DFT results

AlB2-type HfB₂(112̄0) slab, slab thickness = 6.3 Å / PBEsol / work function: 4.32 eV [lab value: HfB2 (P6/mmm): work function = 3.85 eV]